Simulation summary

Ag3AsS4 (Pmn21) was studied in DFT (r2SCAN), where its enthalpy of formation equals -0.2 eV/atom.
Within DFT (r2SCAN), the (10-12) surface of Ca2CdO3 (P-3m1) is found to have a surface formation energy of 0.8 J/m^2.
Within time-dependent r²SCAN, tetragonal lithium aluminum selenide (I-42d) is found to have a main EELS peak energy (TDDFT) of 16.4 eV.
Within DFT (r2SCAN), the (311) surface of monoclinic Al3Ho2Si2 (C2/m) is found to have a WF of 3.7 eV.
The (211) surface of tetragonal In3SbSe2 (I4/mmm) was studied in r²SCAN+rVV10, where its surface formation energy equals 0.5 J/m^2.
Y4In4O11 (P1) was studied in r²SCAN+rVV10, where its calculated density equals 6.49 g/cc, its energy above the convex hull of competing phases equals 125 meV per atom and its cohesive energy equals 5.90 eV/atom.
monoclinic CaBr2·2H2O (C2/m) was studied in r²SCAN+rVV10, where its calculated bandgap equals 5.2 eV.
tetragonal BeCdS2 (I-42d) was studied in r²SCAN, for one domain at 0 K, where its absolute c-axis piezoelectric strain coefficient d33 equals 0.0 pC/N.